First-principles data

tetragonal BaLiTeF in P4/nmm
functional: LDA
θD from the mean sound velocity: 250.3 K

tetragonal TiCoNiAl in P4mm
functional: LAK
D(E) averaged from about 0.2 eV below to about 0.2 eV above EF: 0.403 states/eV per atom
⟨vF⟩: 4.493 10⁵ m/s
spin polarization near EF: 32.30 %
largest atomic spin magnetic moment: 1.413 μB